Computed values

We ran rev-vdW-DF2 on Sb replacing Se (site 2 of 3) in SnPt<sub>2</sub>Se<sub>6</sub> (P-3m1) (4.17% Sb) and found that its D(E) averaged from about 0.4 eV below to about 0.4 eV above E<sub>F</sub> is 0.269 states/eV per atom.
We ran DFT-PBEsol on a neutral Mn vacancy in MnFePd3Ni3 (P-4m2) (32-atom cell) and found that its D(E) averaged from about 0.4 eV below to about 0.4 eV above E<sub>F</sub> is 0.833 states/eV per atom, its spin polarization near the Fermi level is -34.40 %, its net spin magnetic moment per cell is 34.54 Bohr magnetons and its max. atomic spin moment m<sub>s</sub> is 3.694 Bohr magnetons.